Computed values

## gaseous Hf(O)H2, name: dihydridooxohafnium
PBE0-D3(BJ)//ωB97X-D3(BJ) results
remark: not checked against measurements
IE_v: 10.19 eV
adiabatic ionisation energy to the rearranged cation: 7.29 eV
vertical electron affinity EA_v: 1.43 eV
electron affinity (adiabatic): 1.46 eV
vertical detachment energy of the anion: 1.58 eV

## gaseous RhF, name: rhodium monofluoride
CCSD(T)//ωB97X-D3(BJ) results
remark: not checked against measurements
IE_v: 9.23 eV
adiabatic ionisation potential (AIP): 9.11 eV
vertical electron affinity EA_v: 1.24 eV

## gaseous ZnEt(NiPr2), name: (diisopropylamido)(ethyl)zinc
PBE0-D3(BJ)//ωB97X-D3(BJ) results
remark: not checked against measurements
IE_v: 7.06 eV
adiabatic ionisation potential (AIP): 6.83 eV

## gaseous ScCp3, name: tris(cyclopentadienyl)scandium
r²SCAN-D4//ωB97X-D3(BJ) results
remark: not checked against measurements
IE_v: 6.52 eV
adiabatic ionisation potential (AIP): 6.43 eV
vertical electron affinity EA_v: 0.38 eV
electron affinity (adiabatic): 0.67 eV
vertical detachment energy of the anion: 0.64 eV